When WSSe bilayer on the AbA BcB-to-AbA CaC sliding path, upper layer Se-W-S and lower layer S-W-Se (bottom to top) (at +4% biaxial strain, sites lettered from the bottom, anions in capitals) is calculated with LDA (remark: not checked against measurements; the LDA lacks long-range dispersion), the interlayer E_bind is 12.55 meV/Å^2.

When a bilayer of GaSe-type Ga2SSe (S-Ga-Ga-Se from the bottom) on H-MoTe2 sliding from AbA BaaB to AbA CbbC stacking (sites lettered from the bottom, anions in capitals, strained to a common lattice) is calculated with optB86b-vdW (remark: not checked against measurements; sensitive to the choice of valence shells), the interlayer binding energy (in AbA BaaB stacking) is 21.10 meV/Å², the sliding barrier (out of AbA BaaB stacking) is 19.44 meV per unit cell, the sliding barrier per area (out of AbA BaaB stacking) is 1.736 meV/Å², the sliding barrier (out of AbA CbbC stacking) is 10.36 meV per unit cell and the peak interlayer shear stress (out of AbA BaaB stacking) is 375 MPa.

When a bilayer of ZrSSe (Se-Zr-S from the bottom) on PtSe2 sliding from AbC AbC to AbC BcA stacking (sites lettered from the bottom, anions in capitals, strained to a common lattice) is calculated with r2SCAN+rVV10 (remark: not checked against measurements), the AbC AbC stacking interlayer binding energy is 19.05 meV/Å^2, the ΔE_slide out of AbC AbC stacking is 29.69 meV per unit cell, the area-normalised sliding barrier from the AbC AbC stacking is 2.492 meV/Å^2, the sliding barrier out of AbC BcA stacking is 8.16 meV per unit cell and the ideal interlayer shear strength for sliding from AbC AbC stacking is 532 MPa.

When an antiparallel bilayer of MoSi2N4 sliding from AbBcBbA BaAcAaB to AbBcBbA CbBaBbC stacking (sites lettered from the bottom, anions in capitals) is calculated with optB86b-vdW (remark: not checked against measurements; this method probably binds layers somewhat too strongly), the interlayer binding energy (in AbBcBbA BaAcAaB stacking) is 29.26 meV/Å², the sliding barrier (out of AbBcBbA BaAcAaB stacking) is 38.43 meV per unit cell, the sliding barrier per area (out of AbBcBbA BaAcAaB stacking) is 5.266 meV/Å² and the sliding barrier (out of AbBcBbA CbBaBbC stacking) is 0.64 meV per unit cell.

We ran optB86b-vdW on monolayer GaSe-type AlTe on a polar monolayer of α-In2Se3-type In2S3 (1×1 on 1×1 cells, the polar layer strained to fit, the polar layer's dipole towards GaSe-type AlTe, which lies on its fourfold side) (remark: not checked against measurements; sensitive to the choice of valence shells) and found that its interlayer E_bind is 19.48 meV/Å^2 and its vdW gap d_vdW (atomic plane to atomic plane) is 3.060 Å.

When a bilayer of PtSSe (S-Pt-Se from the bottom) sliding from AbC AcB to AbC BaC stacking (sites lettered from the bottom, anions in capitals) is calculated with rev-vdW-DF2 (remark: not checked against measurements; sensitive to the choice of valence shells), the interlayer binding energy per area in AbC BaC stacking is 22.28 meV/Å^2, the energy barrier to interlayer sliding away from AbC BaC stacking is 34.03 meV per unit cell, the sliding barrier per area out of AbC BaC stacking is 2.986 meV/Å^2, the energy barrier to interlayer sliding away from AbC AcB stacking is 22.18 meV per unit cell and the peak sliding shear stress from the AbC BaC stacking configuration is 685 MPa.

We ran rev-vdW-DF2 on a bilayer of GaSe-type In2SeTe (Se-In-In-Te from the bottom) sliding from AbbA BaaB to AbbA CbbC stacking (sites lettered from the bottom, anions in capitals) (remark: not checked against measurements; sensitive to the choice of valence shells) and found that its interlayer binding energy (in AbbA CbbC stacking) is 16.35 meV/Å², its interlayer slip barrier out of AbbA CbbC stacking is 28.97 meV per unit cell, its sliding barrier per area (out of AbbA CbbC stacking) is 1.912 meV/Å², its sliding barrier height leaving AbbA BaaB stacking is 16.36 meV per unit cell and its peak interlayer shear stress (out of AbbA CbbC stacking) is 389 MPa.

When a bilayer of H-MoSeTe (Se-Mo-Te from the bottom) sliding from AbA BaB to AbA CbC stacking (sites lettered from the bottom, anions in capitals) is calculated with LDA (remark: not checked against measurements; the LDA lacks long-range dispersion), the interlayer binding energy (BE) for the stacking sequence AbA BaB is 15.26 meV/Å^2.

When a bilayer of α-In2Se3-type Ga2S3 (fourfold side down) on α-In2Se3-type Ga2S3 (fourfold side up) sliding from AcBbA BaAcB to AcBbA CbBaC stacking (sites lettered from the bottom, anions in capitals) is calculated with optB86b-vdW (remark: not checked against measurements; this method probably binds layers somewhat too strongly), the interlayer binding energy (in AcBbA CbBaC stacking) is 19.43 meV/Å².

We ran LDA on a parallel bilayer of CdI2-type ZnBr2 on SnSe2 sliding from AbC AbC to AbC BcA stacking (sites lettered from the bottom, anions in capitals, strained to a common lattice) (remark: not checked against measurements; the LDA lacks long-range dispersion) and found that its AbC AbC stacking interlayer binding energy is 8.92 meV/Å^2.